sublimation of crystalline Cu4(O2CCF3)4 as intact molecules, molecular crystal in P21/c with Z = 4 in the primitive cell, ordered approximant of a disordered structure | r²SCAN+rVV10//rev-vdW-DF2 (remark: the same calculation in rev-vdW-DF2 missed its lab check on differences between like compounds) | static energy of sublimation ΔE_sub, phonons and molecular vibrations excluded 190.3 kJ mol⁻¹ | ΔH_subl at 298 K (est., static energy less 2RT) 185.4 kJ mol⁻¹